compound, space group, system, method, remark, result, lab value
Si7Ge, "P-43m, cubic", "arsenic on the germanium site (As_Ge), on 1 of 4 sublattice sites", HSE06 hybrid DFT, doubtful, total magnetization of the cell 0.248 Bohr magnetons; max. atomic spin moment ms 0.001 Bohr magnetons, -
distrontium nitride, "R-3m, rhombohedral", -, PET-OMat-S (machine-learned potential), -, cell volume per atom 30.0 A^3/atom, -
In2ScGa3N6, Cm, -, DFT-LDA, -, harmonic mean of the directional hole effective masses 0.425 m_e, -
α-molybdenum diboride, "P6/mmm, hexagonal", -, DFT (PBE), -, "near-Fermi-level density of states (DOS, window half-width ≈ 0.4 eV) 0.483 states/eV per atom", -
I-copper tungsten sulfide, -, "two-dimensional crystal, 3-layer-thick film", DFT (PBE), -, electron affinity 4.22 eV, -
zinc(II) selenide, -, "(110)-oriented surface, 17.9 Å slab", rev-vdW-DF2, doubtful: it includes the strain energy of another functional's geometry, surface energy 0.48 J/m^2, "surface energy 0.6 J/m² ((110) face, fracture energy, fracture experiments)"
LiMnAs, P4/nmm, "neutral Mn vacancy, 24-atom cell, from the pure elements", PET-OMat-S (machine-learned potential), -, E_f 1.06 eV, -
potassium hexafluororhodate(IV), "P-3m1, trigonal", -, DFT (PBEsol), -, net spin moment 0.11 Bohr magnetons per atom, -